DFT results

With HSE06-D3(BJ)//r²SCAN+rVV10, we obtain for the reaction [C4H12NSi]* + Ru(PhEt)(Et-chd) → [C4H12NSi]Ru(PhEt)* + Et-chd (Ru(PhEt)(Et-chd) = (1-ethyl-1,4-cyclohexadiene)(ethylbenzene)ruthenium) at a full inhibitor layer of bis(dimethylamino)dimethylsilane (bound by SiMe2(NMe2)2 + H* → SiC4H12N* + C2H7N; 0.7 per nm²) on methylated amorphous SiO2 (a model of SiOCH), with 2.8 Si-CH3 and 1.4 OH per nm² (1.45 nm² cell) (remark: not checked against measurements; from a constrained structure, not a true saddle; one patch of a glass that a learned potential made; the slab may have a lower form) a transition-state energy relative to the separated reactants of 2.12 eV and an ETS − EIS, with the adsorbed state as initial state (IS) of 2.92 eV.

With rev-vdW-DF2//r²SCAN+rVV10, we obtain for the reaction Hf(OtBu)4 → Hf(OtBu)3* + OtBu* (Hf(OtBu)4 = tetrakis(tert-butoxo)hafnium) at a full inhibitor layer of acetylacetone (enol) (bound by Hacac → C5H7O2* + ½ H2; 2.5 per nm²) on bare Ru(0001) (1.57 nm² cell) (remark: not checked against measurements; an unconfirmed saddle; the inhibitors move aside, over an unknown barrier) a transition-state energy relative to the separated reactants of 1.66 eV, an ETS − EIS, with the adsorbed state as initial state (IS) of 2.65 eV and a TS energy on the inhibited surface relative to that on the uninhibited surface, each at its best site of 3.32 eV.